{"formula": "H at an interstitial site in low-density amorphous InGaZnO4, ρ = 5.53 g cm⁻³", "case": "168-atom sample no. 2, Fermi level at the conduction band minimum, against ½H2", "xc": "DD-PBE0", "remark": "a learned potential made the glass; not checked against measurements", "min. E_f over sites (charge state +1) [eV]": -0.56, "energy of formation at the most favourable site (charge -1, only the hydride included at -1) [eV]": 0.29}
{"formula": "initially bare Cu(110), after adsorbing 8.4 I per nm²", "case": "removal of one surface atom as CuI2(g), 0.72 nm² cell", "xc": "r2SCAN+rVV10", "remark": "not checked against measurements; a rebuilt layer, which a real surface needn't reach; an upper bound", "removal energy at the easiest site found, with any ligands taken from the surface [eV]": 2.00}
{"formula": "amorphous SiO2 with 4.1 OH per nm²", "case": "reaction O-H* + Ru(EtCp)2 → O-Ru(EtCp)* + EtCpH (Ru(EtCp)2 = bis(ethylcyclopentadienyl)ruthenium) at a full inhibitor layer of benzotriazole (bound by benzotriazole + OH* → C6H4N3* + H2O; 2.1 per nm²), 1.45 nm² cell, gas at 10 Pa", "xc": "transition-state theory on r2SCAN+rVV10", "remark": "not checked against measurements; an unconfirmed saddle; one patch of a glass that a learned potential made; the separated products may be too high; the slab has a lower form; with estimated vibrations", "log10(r_net / s⁻¹) per site at 150 °C, competing reactions neglected": -21.4, "log10(r_net / s⁻¹) per site at 250 °C, competing reactions neglected": -18.0, "log10(r_net / s⁻¹) per site at 350 °C, competing reactions neglected": -15.6}
{"formula": "gaseous Y(NH2)⁺", "case": "doublet, cation of: amidoyttrium", "xc": "ωB97X-D3(BJ)", "harm. freq. (mode 1/6, ascending) [cm⁻¹]": 388, "harm. freq. (mode 2/6, ascending) [cm⁻¹]": 615, "harm. freq. (mode 3/6, ascending) [cm⁻¹]": 676, "harm. freq. (mode 4/6, ascending) [cm⁻¹]": 1537, "harm. freq. (mode 5/6, ascending) [cm⁻¹]": 3516, "harm. freq. (mode 6/6, ascending) [cm⁻¹]": 3597}
{"formula": "dissociative electron attachment to gas-phase HCOCl yielding H⁻ and ClCO", "xc": "B2GP-PLYP-D3(BJ)//ωB97X-D3(BJ)", "remark": "not checked against measurements", "0 K thermochemical limit for the reaction [eV]": 3.27}
{"formula": "CCHCH2CC adsorbed on the Ru (0001) facet", "xc": "rev-vdW-DF2", "remark": "this method missed its lab check", "ΔE_form (ref. CH4(g) and H2(g)) [eV]": 4.66}
{"formula": "the Σ17 (530)[001] symmetric tilt grain boundary in fcc Al", "xc": "LAK + Landauer transport", "remark": "the same calculation in r2SCAN missed its lab check", "specific resistance (resistance × area) [fΩ m²]": 0.420, "average electron reflection coefficient [%]": 36.5, "specific Landauer conductance (per unit area) [×10¹⁵ S/m²]": 0.8691}
{"formula": "gas-phase electron-impact dissociative ionization e + SbOF3 → SbOF2⁺ + F + 2e", "xc": "ωB97M-V//ωB97X-D3(BJ)", "remark": "not checked against measurements; unsure, as CCSD(T) disagrees; a ground state's spin is unsure", "0 K thermochemical limit for the reaction [eV]": 14.67}